DFT results

trigonal Ge$_{2}$As$_{2}$Te$_{5}$(0001)/cubic SrF$_{2}$(111) | r2SCAN+rVV10 | interface separation energy: 0.27 J m⁻² | shortest film–substrate distance: 3.67 Å | interface dipole Δ: -0.06 eV
I-42m Cu2CdSnTe4(101) on P42/nmc ZrO2(101) | r2SCAN+rVV10 | interface separation energy: 0.66 J m⁻² | shortest film–substrate distance: 1.97 Å | interface dipole Δ: 0.94 eV
tetragonal ZrAl$_{3}$(001)/fcc Ni(100) | r2SCAN+rVV10 | interface separation energy: 4.83 J m⁻² | shortest film–substrate distance: 2.32 Å | contact potential difference (CPD): -0.87 eV
Pa-3 PdSb2(100) on Fm-3m TiN(100) | r2SCAN+rVV10 | interface separation energy: 1.02 J m⁻² | shortest film–substrate distance: 2.85 Å | contact potential difference (CPD): 1.75 eV
fcc Al(111)/monoclinic SrGeO$_{3}$(10$\bar{1}$) | r2SCAN+rVV10 (remark: this method failed a lab check: work of separation) | interface separation energy: 0.70 J m⁻²
Fe(110)/Ta-terminated Ta$_{2}$N(10$\bar{1}$1) | r2SCAN+rVV10 (remark: this method failed its lab check) | work of interfacial separation per unit area: 4.27 J m⁻² | W$_{ad}$ (capped at 2γ_metal): 4.27 J m⁻² | wetting angle: 60 deg
Mg(0001)/diamond-structured C(111) | r2SCAN+rVV10 (remark: this method failed its lab check) | work of interfacial separation per unit area: 0.90 J m⁻² | W$_{ad}$ (capped at 2γ_metal): 0.90 J m⁻² | wetting angle: 69 deg
tetragonal CuAl$_{2}$(211)/CsCl-type HoHg(100) | r2SCAN+rVV10 | interface separation energy: 2.88 J m⁻² | shortest film–substrate distance: 2.74 Å | contact potential difference (CPD): 0.85 eV
tetragonal Mn$_{2}$Au(103)/orthorhombic PtSi(101) | r2SCAN+rVV10 | interface separation energy: 3.09 J m⁻² | shortest film–substrate distance: 2.53 Å | contact potential difference (CPD): -0.74 eV
Pm-3n V3Sb(100) on I4/mcm CuAl2(101) | r2SCAN+rVV10 | interface separation energy: 3.49 J m⁻² | shortest film–substrate distance: 2.47 Å | contact potential difference (CPD): -1.02 eV
rhombohedral Ni$_{3}$C(01$\bar{1}$2)/orthorhombic SnS(100) | r2SCAN+rVV10 (remark: this method failed a lab check: work of separation) | interface separation energy: 2.36 J m⁻²
cubic PbS(110)/cubic BeSe(110) | r2SCAN+rVV10 | interface separation energy: 0.36 J m⁻² | shortest film–substrate distance: 2.10 Å | interface dipole Δ: -1.23 eV